| crystal | symmetry | method | result |
|---|---|---|---|
| orthorhombic NbZr$_{2}$TiN$_{4}$ | Pmm2, #25 | rev-vdW-DF2 | E$_{f}$ -1.7 eV per atom |
| KAs | Cmcm | GGA-PBEsol | B$_{0}$ 19 GPa |